At the LDA level, tetragonal CrMn₂AlN (space group P4/mmm, #123) shows a volumetric mass density of 6.574 g/cc, a mean distance to the closest neighbouring atom of 2.000 Å, a unit cell dimension a of 3.716 Å, a c of 7.421 Å and an average distance from the Al site to its 12 nearest neighbors of 2.627 Å.
According to r2SCAN, B1 PbTe (-2.4% uniaxial deformation along [001]) has a calculated minimum direct band gap of 1.002 eV. As measured, unstrained PbTe (rocksalt, Fm-3m) has a smallest direct gap of 0.32 eV (300 K, direct).
At the PET-OMat-S (machine-learned potential) level, hexagonal HfTi₅O₆ (space group P6̄, #174) shows a bulk modulus B_0 of 215 GPa.
According to MACE-MPA-0 (machine-learned potential), monoclinic Cd₂HgS₂Se (space group Cm, #8) has a lowest zone-center optical phonon frequency (negative if imaginary) of 28.97 1/cm.